Simulation summary

amorphous SiO2 with 1.4 free OH per nm², etch step (*O)2Si(OH)2 + H2O(g) → (*O)Si(OH)3 + *OH (H2O breaking the Si-O back bond, with a neighbouring group of the surface as the proton's relay; once the site has reacted with 1 H2O), at the Si that starts bonded to O at 1.61, O at 1.63, O at 1.63 and O at 1.64 Å, whose 1.63 Å bond breaks, 1.45 nm² cell; rev-vdW-DF2//r2SCAN+rVV10 (remark: r2SCAN+rVV10 missed its lab check on barriers; a higher saddle may lie on the way; one patch of a glass that a learned potential made; one site of one small amorphous model; other bonds change too; the saddle covers only a later part of the step; the saddle covers only part of the step; the surface is metastable, as it has a lower form); reverse energy barrier ΔE‡ relative to an intermediate 1.08 eV
β-Si3N4 (0001) slab with 6.0 surface NH2 and 6.0 surface NH per square nanometer, etch step (*N)2Si(OH)2 + H2O(g) + NH3(g) → (*N)Si(OH)3 + *NH + NH3(g) (H2O breaking the Si-N back bond, with NH3 as the proton's relay; once the site has reacted with 1 H2O; the site also has a dative bond to *NH2), surface unit cell of 1.50 nm²; ωB97M-V//r2SCAN+rVV10 (remark: r2SCAN+rVV10 missed its lab check on barriers; a barrierless path may exist; a higher saddle may lie on the way; a lower path may exist; other bonds change too; the saddle covers only a later part of the step; the saddle covers only part of the step); reverse barrier from the adsorbed products 3.71 eV